Q: What does r²SCAN give for Np2MnIr3 [R-3m]?
A: The enthalpy of formation is -0.73 eV/atom.

Task: estimate the r2SCAN+rVV10 result for C₁₆H₁₄S₂ [P1̄].
Answer: valence-band separation E_v1 − E_v2 0.13 eV

Task: estimate the r²SCAN result for Pd₅Te₆ [C2/m].
Answer: enthalpy of formation -0.29 eV/atom

Task: estimate the HSE06 result for C₂₆H₁₆F₈P₂ [P1̄].
Answer: theoretical bandgap 4.05 eV

Task: estimate the r²SCAN result for Li2Mg2Si4O11 [P-1].
Answer: mean atomic volume 10.7 Å^3/atom

Q: What does r²SCAN give for Pb₂ScInS₅ [Cmc2₁]?
A: The average QTAIM atomic volume of Pb is 24.9 Å3, the average QTAIM atomic volume of Sc is 10.4 Å3, the average QTAIM atomic volume of In is 17.5 Å3 and the average QTAIM atomic volume of S is 28.1 Å3.

Task: estimate the r²SCAN result for SrPtSi₂ [R3̄m].
Answer: L* (CIELAB colour) 68, CIE 1976 a* coordinate -2, b* 10 and CIELAB chroma 10

Q: What does r2SCAN+U give for NiIrO₄ [P2/c]?
A: The maximum integrated spin magnetization within an atomic sphere is 1.52 μB.

Task: estimate the r²SCAN result for ordered Hf₀.₂Zr₀.₈ [Imma] (remark: metallic, and in good metals electrons carry most of the heat).
Answer: B/G 2.15, longitudinal wave velocity 4.50 km s⁻¹, transverse elastic wave velocity v_t 2.41 km s⁻¹, average acoustic velocity 2.69 km s⁻¹, θ_D 282 K and minimum lattice thermal conductivity 0.64 W m-1 K-1

Q: What does r2SCAN+rVV10 give for Bi₃O₂S₃ [I4/mmm]?
A: The hydrostatic pressure coefficient of the energy gap is -64.5 meV/GPa, the theoretical band gap volume deformation potential is 4.61 eV, the theoretical hydrostatic deformation potential of the lowest direct gap (dE/d ln V) is 4.59 eV and the bulk modulus of elasticity is 71.5 GPa.

Task: estimate the r²SCAN result for YRhZnGe₂ [I4̄m2].
Answer: density of states at the Fermi level 0.33 per eV per atom

Task: estimate the r²SCAN result for CaAu [Pnma].
Answer: L* (CIELAB colour) 77, CIE 1976 a* coordinate 7, b* 15 and CIELAB chroma 17

Task: estimate the r²SCAN result for Y₅Mg₁₃Cu₅ [Cmcm].
Answer: NN Mg–Cu separation 2.70 Å and NN Y–Cu separation 2.94 Å

Task: estimate the r²SCAN result for Rh₂FeSi [Cmcm].
Answer: ε_2 at 3 eV excluding the intraband (Drude) term 16 and ε_2 at 5 eV excluding the intraband (Drude) term 8.0

Q: What does r²SCAN give for SrRhPt [Imma]?
A: The K_0 is 128 GPa.

Task: estimate the r2SCAN+U+rVV10 shifted to the HSE06 gap result for KAgCoCl₅ [C2/c].
Answer: n at 589 nm along the indicatrix axis 13° from the crystallographic c axis 1.32, refractive index for 589 nm light polarised at an angle of 34° to the a-axis 1.96 and index of refraction for b-polarized light (589 nm) 2.02